Simulation summary

Crystal	Symmetry	Case	Theory	Result	lab value
rhombohedral Fe5Ni	R-3m	(11-20) slab, 7.8 Å thick	GGA-PBE	surface energy 0.8 J/m²	-
rhombohedral CoNiZrTiO6	R3	-	r²SCAN	largest spin moment on one atom 2.588 μB	-
trigonal Nb4BCP2	P-3m1	neutral C-on-P antisite (C_P), 32-atom host supercell, chemical potentials taken from the elemental phases	GGA-PBEsol	defect formation energy 2.5 eV	-
cubic nickel	Fm-3m	(111) slab, 8.1 Å thick	GGA-PBE	surface energy 1.9 J/m²	Ni (Fm-3m): mean surface energy 1.9 J/m²